{"compound": "CaTc2O8", "space_group": "#164", "method": "r2SCAN+rVV10", "nearest-neighbour Tc–O distance [Å]": 1.69, "nearest-neighbour Ca–O distance [Å]": 2.33}
{"compound": "LiAl(NH2)4", "space_group": "#14", "method": "r2SCAN+rVV10", "nearest-neighbour N–H distance [Å]": 1.01, "nearest-neighbour Al–N distance [Å]": 1.86, "nearest-neighbour Li–N distance [Å]": 2.05}
{"compound": "InGeIBr4", "space_group": "#12", "method": "r2SCAN+rVV10", "nearest-neighbour In–Br distance [Å]": 2.48, "nearest-neighbour Ge–I distance [Å]": 2.75}
{"compound": "Bi4As3S", "space_group": "Pm", "method": "r2SCAN+rVV10", "nearest-neighbour Bi–As distance [Å]": 2.80, "nearest-neighbour Bi–S distance [Å]": 2.81}
{"compound": "BiTa7O19", "space_group": "#188", "method": "r2SCAN", "nearest-neighbour Ta–O distance [Å]": 1.91, "nearest-neighbour Bi–O distance [Å]": 2.43}
{"compound": "SrCaRhSi", "space_group": "#160", "method": "r2SCAN+rVV10", "nearest-neighbour Rh–Si distance [Å]": 2.38, "nearest-neighbour Ca–Si distance [Å]": 3.07, "nearest-neighbour Sr–Rh distance [Å]": 3.22}
{"compound": "Li4InAsO6", "space_group": "#5", "method": "r2SCAN", "nearest-neighbour As–O distance [Å]": 1.85, "nearest-neighbour Li–O distance [Å]": 1.97, "nearest-neighbour In–O distance [Å]": 2.15}
{"compound": "La3InO3", "space_group": "#12", "method": "r2SCAN", "nearest-neighbour La–O distance [Å]": 2.30, "In–In nearest-neighbor distance [Å]": 3.25}
{"compound": "MnSbSe4", "space_group": "#10", "method": "r2SCAN+rVV10", "nearest-neighbour Mn–Se distance [Å]": 2.51, "nearest-neighbour Sb–Se distance [Å]": 2.71}
{"compound": "ordered Ga0.5Al0.5F2", "space_group": "#12", "method": "r2SCAN+rVV10", "nearest-neighbour Al–F distance [Å]": 1.78, "nearest-neighbour Ga–F distance [Å]": 2.18}
{"compound": "Ni2Si(P2O7)2", "space_group": "C2/c", "method": "r2SCAN+U", "nearest-neighbour P–O distance [Å]": 1.48, "nearest-neighbour Si–O distance [Å]": 1.60, "nearest-neighbour Ni–O distance [Å]": 1.97}
{"compound": "GaV2O6", "space_group": "#8", "method": "r2SCAN+U", "nearest-neighbour V–O distance [Å]": 1.66, "nearest-neighbour Ga–O distance [Å]": 1.88}